Simulation summary

DFT (r2SCAN) predicts that Cs2UO4 in I4/mmm has a Cs 5p PDOS per atom integrated over occupied states of 5.9, a normalized first moment of the occupied Cs 5p projected density of states about the VBM of -7.42 eV, a U 6d PDOS per atom integrated over occupied states of 1.8, a normalized first moment of the occupied U 6d projected density of states about the VBM of -3.17 eV, a U 5f PDOS per atom integrated over occupied states of 2.5 and a normalized first moment of the occupied U 5f projected density of states about the VBM of -1.96 eV.
r2SCAN+U predicts that SnCrO2 in R-3m has an O 2p PDOS per atom integrated over occupied states of 5.0 and an O 2p-band center vs. EF (occupied states) of -5.06 eV.
DFT (r2SCAN) predicts that HfGeTe in P4/nmm has a Te 5p PDOS per atom integrated over occupied states of 4.4 and a Te 5p-band center vs. EF (occupied states) of -3.15 eV.
DFT (r2SCAN) gives SnRhMn in P63/mmc a Sn 5p PDOS per atom integrated over occupied states of 3.0 and a Sn 5p-band center vs. EF (occupied states) of -3.88 eV.
r2SCAN+rVV10 predicts that C12H8AgN3O5 in P-1 has an Ag 4d PDOS per atom integrated over occupied states of 9.9, a normalized first moment of the occupied Ag 4d projected density of states about the VBM of -1.92 eV, a C 2p PDOS per atom integrated over occupied states of 2.6, a normalized first moment of the occupied C 2p projected density of states about the VBM of -5.60 eV, an O 2p PDOS per atom integrated over occupied states of 4.4 and a normalized first moment of the occupied O 2p projected density of states about the VBM of -4.54 eV.
DFT (r2SCAN) predicts that Al2InLa5 in I4/mcm has a La 5d PDOS per atom integrated over occupied states of 2.1, a La 5d-band center vs. EF (occupied states) of -1.15 eV, a La 4f PDOS per atom integrated over occupied states of 0.1, a La 4f-band center vs. EF (occupied states) of -0.67 eV, an In 5s PDOS per atom integrated over occupied states of 1.2 and an In 5s-band center vs. EF (occupied states) of -5.12 eV.
DFT (r2SCAN) gives Cu2ZnO4 in Fd-3m a Cu 3d PDOS per atom integrated over occupied states of 8.9, a normalized first moment of the occupied Cu 3d projected density of states about the VBM of -3.65 eV, a Zn 3d PDOS per atom integrated over occupied states of 9.9, a normalized first moment of the occupied Zn 3d projected density of states about the VBM of -4.96 eV, an O 2p PDOS per atom integrated over occupied states of 5.1 and a normalized first moment of the occupied O 2p projected density of states about the VBM of -3.36 eV.
r2SCAN+rVV10 gives CaPbGeBr6 in P-31c a Pb 6s PDOS per atom integrated over occupied states of 2.0, a normalized first moment of the occupied Pb 6s projected density of states about the VBM of -7.24 eV, a Pb 6p PDOS per atom integrated over occupied states of 1.3, a Ge 4s PDOS per atom integrated over occupied states of 2.0, a normalized first moment of the occupied Ge 4s projected density of states about the VBM of -6.35 eV and a Ge 4p PDOS per atom integrated over occupied states of 1.6.
DFT (r2SCAN) predicts that Pt9Y2La in R-3m has a La 5d PDOS per atom integrated over occupied states of 2.1, a La 5d-band center vs. EF (occupied states) of -3.20 eV, a La 4f PDOS per atom integrated over occupied states of 0.2, a La 4f-band center vs. EF (occupied states) of -2.26 eV, an Y 4d PDOS per atom integrated over occupied states of 2.0 and an Y 4d-band center vs. EF (occupied states) of -3.31 eV.
r2SCAN+U predicts that Mn3VP6O24 in R3 has a Mn 3d PDOS per atom integrated over occupied states of 4.7, a Mn 3d-band center vs. EF (occupied states) of -4.20 eV, a V 3d PDOS per atom integrated over occupied states of 2.8, a V 3d-band center vs. EF (occupied states) of -4.28 eV, a P 3p PDOS per atom integrated over occupied states of 1.0 and a P 3p-band center vs. EF (occupied states) of -5.14 eV.
DFT (r2SCAN) gives Zn2Au3La in Cmcm a La 5d PDOS per atom integrated over occupied states of 2.3, a La 5d-band center vs. EF (occupied states) of -2.68 eV, a La 4f PDOS per atom integrated over occupied states of 0.2, a La 4f-band center vs. EF (occupied states) of -2.17 eV, an Au 5d PDOS per atom integrated over occupied states of 9.7 and an Au 5d-band center vs. EF (occupied states) of -4.92 eV.
DFT (r2SCAN) predicts that InTi2Sc in Cmcm has an In 5p PDOS per atom integrated over occupied states of 2.9 and an In 5p-band center vs. EF (occupied states) of -2.18 eV.
DFT (r2SCAN) gives InPtNiMn in F-43m a Mn 3d PDOS per atom integrated over occupied states of 5.5, a Mn 3d-band center vs. EF (occupied states) of -3.19 eV, a Ni 3d PDOS per atom integrated over occupied states of 8.9, a Ni 3d-band center vs. EF (occupied states) of -1.81 eV, a Pt 5d PDOS per atom integrated over occupied states of 9.1 and a Pt 5d-band center vs. EF (occupied states) of -3.84 eV.
DFT (r2SCAN) gives Ga4AuPdY2 in Amm2 a Ga 4s PDOS per atom integrated over occupied states of 1.1, a Ga 4s-band center vs. EF (occupied states) of -6.92 eV, a Ga 4p PDOS per atom integrated over occupied states of 2.3 and a Ga 4p-band center vs. EF (occupied states) of -3.21 eV.
DFT (r2SCAN) gives ZrMgN2 in Pnma a Zr 4d PDOS per atom integrated over occupied states of 2.1, a normalized first moment of the occupied Zr 4d projected density of states about the VBM of -3.02 eV, a N 2p PDOS per atom integrated over occupied states of 4.5 and a normalized first moment of the occupied N 2p projected density of states about the VBM of -2.41 eV.
r2SCAN+rVV10 predicts that Cs8H3Br4Cl in R-3m has a Cl 3p PDOS per atom integrated over occupied states of 5.8 and a normalized first moment of the occupied Cl 3p projected density of states about the VBM of -2.64 eV.
DFT (r2SCAN) predicts that PdNiLa2P2 in P-6m2 has a Pd 4d PDOS per atom integrated over occupied states of 9.2, a Pd 4d-band center vs. EF (occupied states) of -3.85 eV, a P 3p PDOS per atom integrated over occupied states of 3.8 and a P 3p-band center vs. EF (occupied states) of -3.46 eV.
DFT (r2SCAN) predicts that ordered Rb0.5K0.5InPb in P4mm has a Rb 4p PDOS per atom integrated over occupied states of 6.0, a Rb 4p-band center vs. EF (occupied states) of -12.64 eV, a K 3p PDOS per atom integrated over occupied states of 6.0, a K 3p-band center vs. EF (occupied states) of -15.54 eV, an In 5s PDOS per atom integrated over occupied states of 1.2 and an In 5s-band center vs. EF (occupied states) of -5.08 eV.
DFT (r2SCAN) gives Cu14PdAs in Amm2 a Pd 4d PDOS per atom integrated over occupied states of 9.4, a Pd 4d-band center vs. EF (occupied states) of -3.58 eV, a Cu 3d PDOS per atom integrated over occupied states of 9.8, a Cu 3d-band center vs. EF (occupied states) of -2.99 eV, an As 4s PDOS per atom integrated over occupied states of 1.7 and an As 4s-band center vs. EF (occupied states) of -11.82 eV.
DFT (r2SCAN) gives In3Pd2Ti3 in Immm a Ti 3d PDOS per atom integrated over occupied states of 2.8, a Ti 3d-band center vs. EF (occupied states) of -1.65 eV, a Pd 4d PDOS per atom integrated over occupied states of 9.3, a Pd 4d-band center vs. EF (occupied states) of -3.45 eV, an In 5s PDOS per atom integrated over occupied states of 1.1 and an In 5s-band center vs. EF (occupied states) of -6.34 eV.
r2SCAN+rVV10 predicts that Pt2KTe3 in R-3m has a Te 5p PDOS per atom integrated over occupied states of 4.3 and a normalized first moment of the occupied Te 5p projected density of states about the VBM of -3.10 eV.
DFT (r2SCAN) gives SnAl3Pt4Y2 in P-4m2 a Sn 5s PDOS per atom integrated over occupied states of 1.2, a Sn 5s-band center vs. EF (occupied states) of -8.45 eV, a Sn 5p PDOS per atom integrated over occupied states of 2.9 and a Sn 5p-band center vs. EF (occupied states) of -3.91 eV.
DFT (r2SCAN) gives TcK2O4 in C2/m a K 3p PDOS per atom integrated over occupied states of 6.0, a normalized first moment of the occupied K 3p projected density of states about the VBM of -14.04 eV, a Tc 4d PDOS per atom integrated over occupied states of 4.4, a normalized first moment of the occupied Tc 4d projected density of states about the VBM of -6.51 eV, an O 2p PDOS per atom integrated over occupied states of 4.8 and a normalized first moment of the occupied O 2p projected density of states about the VBM of -4.64 eV.
r2SCAN+rVV10 predicts that C6H3O2NCl2 in P-1 has a C 2p PDOS per atom integrated over occupied states of 2.6, a normalized first moment of the occupied C 2p projected density of states about the VBM of -4.75 eV, a H 1s PDOS per atom integrated over occupied states of 0.7, a normalized first moment of the occupied H 1s projected density of states about the VBM of -5.60 eV, an O 2p PDOS per atom integrated over occupied states of 4.3 and a normalized first moment of the occupied O 2p projected density of states about the VBM of -3.56 eV.
DFT (r2SCAN) gives WFe5Ir6 in Immm a W 5d PDOS per atom integrated over occupied states of 4.9, a W 5d-band center vs. EF (occupied states) of -3.77 eV, a Fe 3d PDOS per atom integrated over occupied states of 6.5, a Fe 3d-band center vs. EF (occupied states) of -3.57 eV, an Ir 5d PDOS per atom integrated over occupied states of 8.0 and an Ir 5d-band center vs. EF (occupied states) of -3.45 eV.
r2SCAN+U predicts that EuCe3O4Cl4 in Pmm2 has a Eu 4f PDOS per atom integrated over occupied states of 6.5, a Eu 4f-band center vs. EF (occupied states) of -0.71 eV, an O 2p PDOS per atom integrated over occupied states of 4.7, an O 2p-band center vs. EF (occupied states) of -3.63 eV, a Cl 3p PDOS per atom integrated over occupied states of 5.4 and a Cl 3p-band center vs. EF (occupied states) of -4.15 eV.
DFT (r2SCAN) predicts that In7Mg2 in P-31m has an In 5s PDOS per atom integrated over occupied states of 1.3, an In 5s-band center vs. EF (occupied states) of -4.83 eV, an In 5p PDOS per atom integrated over occupied states of 2.0 and an In 5p-band center vs. EF (occupied states) of -3.42 eV.
DFT (r2SCAN) predicts that AlGaPdRh in P4mm has a Rh 4d PDOS per atom integrated over occupied states of 8.5, a Rh 4d-band center vs. EF (occupied states) of -3.30 eV, a Pd 4d PDOS per atom integrated over occupied states of 9.3, a Pd 4d-band center vs. EF (occupied states) of -4.05 eV, a Ga 4s PDOS per atom integrated over occupied states of 1.0 and a Ga 4s-band center vs. EF (occupied states) of -8.10 eV.
DFT (r2SCAN) gives thulium(III) sulfide in Pnma a Tm 5d PDOS per atom integrated over occupied states of 1.8, a S 3p PDOS per atom integrated over occupied states of 4.7 and a normalized first moment of the occupied S 3p projected density of states about the VBM of -2.47 eV.
DFT (r2SCAN) predicts that ScFe2BP in I4mm has a Sc 3d PDOS per atom integrated over occupied states of 2.0, a Sc 3d-band center vs. EF (occupied states) of -3.03 eV, a Fe 3d PDOS per atom integrated over occupied states of 6.7, a Fe 3d-band center vs. EF (occupied states) of -3.02 eV, a B 2p PDOS per atom integrated over occupied states of 2.9 and a B 2p-band center vs. EF (occupied states) of -4.04 eV.
DFT (r2SCAN) predicts that IrRhRuNi in R3m has a Ni 3d PDOS per atom integrated over occupied states of 8.7, a Ni 3d-band center vs. EF (occupied states) of -1.95 eV, a Ru 4d PDOS per atom integrated over occupied states of 7.1, a Ru 4d-band center vs. EF (occupied states) of -3.45 eV, a Rh 4d PDOS per atom integrated over occupied states of 8.2 and a Rh 4d-band center vs. EF (occupied states) of -3.20 eV.
DFT (r2SCAN) predicts that AuMg2Ac in Cmcm has an Ac 6d PDOS per atom integrated over occupied states of 2.9, an Ac 6d-band center vs. EF (occupied states) of -1.99 eV, an Ac 5f PDOS per atom integrated over occupied states of 0.5, an Ac 5f-band center vs. EF (occupied states) of -2.05 eV, an Au 5d PDOS per atom integrated over occupied states of 9.6 and an Au 5d-band center vs. EF (occupied states) of -5.19 eV.